First-principles data

Zr₃Ca₂O₈ [No. 12] was studied in r2SCAN, where its static dielectric constant ε0 equals 16.3.
GaDy₃O₆ [No. 36] was studied in r2SCAN0, where its static dielectric constant ε0 equals 12.4.
Within r2SCANh, melilite-type Be₂Er₂SiO₇ is found to have a static dielectric constant ε0 of 10.5.
Within HSE06+D3, berndtite (SnS₂) [No. 164] is found to have a static dielectric constant ε0 of 13.3. Measurements on it find a static permittivity of 6.2 (along c, infrared reflectivity).